DFT results

1. Y5LiS8 (space group I-4): PBEsol enthalpy of formation -2.10 eV atom⁻¹
2. tetragonal silver manganese gallium telluride (AgMn2GaTe4) (space group I-42m, No. 121): MS0 enthalpy of formation -0.37 eV atom⁻¹
3. rhombohedral intermetallic LaNiCu2 (space group R-3m, No. 166): r2SCAN enthalpy of formation -0.13 eV atom⁻¹
4. BaPdHgIn (space group R3m): r2SCAN enthalpy of formation -0.52 eV atom⁻¹
5. Ag2HgSiSe4 (space group Pmn21): LDA (remark: doubtful: it includes the strain energy of another functional's geometry) enthalpy of formation -0.21 eV atom⁻¹
6. hexagonal molybdenum gallium carbide (Mo3GaC2) (space group P63/mmc, No. 194): PBEsol enthalpy of formation -0.10 eV atom⁻¹
7. orthorhombic intermetallic WMoRu2 (space group Pmmm, No. 47): PET-OMAD-S (machine-learned potential) enthalpy of formation 0.06 eV atom⁻¹
8. orthorhombic barium gallium oxide (BaGa2O4) (space group Ama2, No. 40): HSE06 enthalpy of formation -2.31 eV atom⁻¹
9. orthorhombic titanium zirconium bismuth antimonide (Ti2Zr2BiSb) (space group Cmcm, No. 63): r2SCAN enthalpy of formation -0.38 eV atom⁻¹
10. orthorhombic beryllium zinc iodide (BeZnI4) (space group I222, No. 23): rVV10 enthalpy of formation -0.86 eV atom⁻¹
11. trigonal Ti3ZrSb2P2 (space group P3m1, No. 156): r²SCAN+SOC enthalpy of formation -1.08 eV atom⁻¹
12. tetragonal BiIn4Sb2Se (space group I-42m, No. 121): GAM enthalpy of formation -0.07 eV atom⁻¹
13. rhombohedral KIBr2 (space group R-3m, No. 166): r2SCAN enthalpy of formation -1.17 eV atom⁻¹
14. triclinic manganese mercury telluride (Mn3HgTe4) (space group P1, No. 1): PBEsol enthalpy of formation 0.01 eV atom⁻¹
15. HgGa4P4Te (space group R3m): PET-MAD-S 1.6 (machine-learned potential) enthalpy of formation -0.37 eV atom⁻¹
16. Na3TeO4Cl (space group P-43m): PBEsol enthalpy of formation -1.46 eV atom⁻¹
17. trigonal Zn8S3SeTe4 (space group P3m1, No. 156): r2SCAN enthalpy of formation -0.69 eV atom⁻¹
18. monoclinic CdLi2GeS3Se (space group Cm, No. 8): r2SCAN enthalpy of formation -0.98 eV atom⁻¹
19. tetragonal copper mercury indium telluride (Cu3Hg2In3Te8) (space group P-4, No. 81): SevenNet-l3i5 (machine-learned potential) enthalpy of formation -0.26 eV atom⁻¹
20. ScPdAuSn (space group F-43m): r2SCAN enthalpy of formation -0.73 eV atom⁻¹
21. trigonal calcium magnesium copper arsenide (Ca3Mg2Cu2As4) (space group P-3m1, No. 164): LDA+SOC enthalpy of formation -0.91 eV atom⁻¹
22. rhombohedral Zn5S4Te (space group R3m, No. 160): PBEsol+D3(BJ) enthalpy of formation -0.66 eV atom⁻¹
23. cubic Ca3PCl3 (space group Pm-3m, No. 221): LDA enthalpy of formation -2.22 eV atom⁻¹
24. tetragonal calcium titanium oxide (Ca3Ti2O7) (space group I4/mmm, No. 139): r2SCAN enthalpy of formation -3.37 eV atom⁻¹ [measured: Ca3Ti2O7 (Cmc21): formation enthalpy -4004 kJ/mol (298 K)]
25. tetragonal strontium silver lithium silicide (SrAgLiSi2) (space group I-4m2, No. 119): r2SCAN enthalpy of formation -0.37 eV atom⁻¹
26. orthorhombic lanthanum aluminum germanide (La2Al3Ge) (space group Pmm2, No. 25): SevenNet-0 (machine-learned potential) enthalpy of formation -0.62 eV atom⁻¹
27. Pb2SeTe (space group P4/nmm): PET-OMat-S (machine-learned potential) enthalpy of formation -0.47 eV atom⁻¹
28. tetragonal BeMgGe2As4 (space group I-4, No. 82): PBEsol enthalpy of formation -0.16 eV atom⁻¹
29. orthorhombic cesium lanthanum lutetium fluoride (CsLaLuF7) (space group Amm2, No. 38): PBEsol enthalpy of formation -3.83 eV atom⁻¹
30. trigonal barium cerium selenide (BaCe2Se3) (space group P-3m1, No. 164): HSE06 (remark: doubtful) enthalpy of formation -2.14 eV atom⁻¹
31. ZrVSe3Te (space group P3m1): rVV10 enthalpy of formation -0.86 eV atom⁻¹
32. monoclinic lanthanum gallium lead germanide (La4Ga2Pb3Ge3) (space group C2, No. 5): HSE06 enthalpy of formation -0.61 eV atom⁻¹